First-principles data

Compound & Symmetry & Case & Method & Remark & Result \\
\hline
ordered La$_3$As$_{1.5}$P$_{0.5}$ & No. 8 & - & HISS & - & theoretical energy band gap 0.00 eV \\
Ag1 In1 Se4 Si1 & No. 82 & - & PET-OMat-S (machine-learned potential) & - & G$_H$ 16.26 GPa; E$_{Hill}$ 40.61 GPa; single-crystal elastic constant C11 41.96 GPa; single-crystal elastic constant C12 19.41 GPa; single-crystal elastic constant C13 20.28 GPa; single-crystal elastic constant C33 38.72 GPa \\
CsNaMoCl6 & P312 & - & LDA+U & - & density of states within about 0.2 eV of the Fermi energy 0.815 states/eV per atom; spin polarization near the Fermi level 100 %; maximum local spin moment 1.563 μ_B \\
GeSi3 & P-4m2 & at 3 GPa & DFT (PBEsol) & - & lowest zone-center optical phonon frequency (negative if imaginary) 102.8 cm⁻¹ \\
CdI2-type VI$_2$ & - & - & DFT-LDA & without LO-TO splitting & highest optical phonon frequency at Γ 206 cm⁻¹ \\
Pd2 Ti1 & No. 139 & -2% uniaxial strain along [001] & LDA+SOC & - & density of states within about 0.2 eV of the Fermi energy 0.721 states/eV per atom; mean Fermi velocity ⟨v$_F$⟩ 3.090 10⁵ m/s \\
Al1 In1 La2 Mg4 O2 & No. 139 & - & HSE06 hybrid DFT & - & volume 20.5 Å³/atom \\
Hf1 In9 Zr2 & No. 69 & - & DFT (PBEsol) & - & formation energy from the elements -0.25 eV/atom \\